DFT results

Calculations on the gas-phase silylation Cu(acac)2 + SiHCl3 → Cu(SiCl3)(acac) + Hacac (Hacac: acetylacetone (enol), acac: acetylacetonate) with ωB97X-D3(BJ) yield a r_Cu–Si (new bond in product 1) of 2.27 Å, a first-product Mayer bond order for the newly created Cu–Si bond of 0.91, a partial atomic charge (Hirshfeld) on Cu in product 1 of 0.51 e, a d(H–O) of the new bond in the second product of 1.01 Å and a MBO(H–O) for the new bond in the second product of 0.86.